Simulation summary

* RbMnVO4 (P63): r²SCAN+U bulk modulus B 33 GPa